According to GGA-PBEsol, tetragonal PbZnTe₂ (I4̄2d) has an average electron effective mass of 0.42 m_0.

According to PBEsol+D3, triclinic Si₃Ge₅O₁₆ (P1) has an average electron effective mass of 0.44 m_0.

According to r²SCAN, orthorhombic KCO₂H (Cmcm) (+2% biaxial strain in the (100) plane, other dimensions held) has an average electron effective mass of 1.94 m_0.

According to rVV10, He (Fm-3m) (remark: doubtful: two programs disagree under rVV10) has an average electron effective mass of 1.51 m_0.

According to r²SCAN, M-niobium pentoxide (I4/mmm) (+2% uniaxial strain along [110], other dimensions held) has an average electron effective mass of 0.59 m_0. In experiments on Nb2O5 (α), the electron mass is 4 m_e (oxygen-deficient, n-type, Seebeck effect).

At the GGA-PBEsol level, tetragonal Pb₂LiCuS₂F₂ (P4̄m2) (-3.6% biaxial strain in the (001) plane) shows an average electron effective mass of 0.31 m_0.

At the GGA-PBEsol level, monoclinic SrMgO₄ (C2) (+1.5% biaxial strain in the (100) plane) shows an average electron effective mass of 1.31 m_0.

According to DFT-LDA, RbAu2As (Cmcm) has an average electron effective mass of 0.19 m_0.

According to r²SCAN, monoclinic K₄Ag₃AuZr₂S₈ (C2) has an average electron effective mass of 0.40 m_0.

According to r2SCAN+D3(BJ), monoclinic C₃H₉ClSi (P2₁/m) (+3% biaxial strain in the (100) plane) has an average electron effective mass of 0.54 m_0.

According to GGA-PBEsol, orthorhombic BaLaNS (Pca2₁) has an average electron effective mass of 0.61 m_0.

According to HSE12s, C2Sb2O6S2 (C2/c) (at 6 GPa) has an average electron effective mass of 0.93 m_0.

According to rev-vdW-DF2, monoclinic AlGa₃Te₃Se (Cm) (remark: doubtful: it relaxed to a cell whose proportions differ from the given one's by over 8%) has an average electron effective mass of 0.29 m_0.

According to GGA-PBEsol, orthorhombic Lu₂Cu₂SrPbS₆ (Amm2) (+1.5% uniaxial strain along [100], other dimensions held) has an average electron effective mass of 0.62 m_0.

According to r²SCAN, AgInTe2 (P21) has an average electron effective mass of 0.05 m_0.

At the SCC-DFTB+LJ (tight binding) level, monoclinic C₂₂H₁₂S₂ (P2₁) (at 4 GPa) (remark: doubtful) shows an average electron effective mass of 5.07 m_0.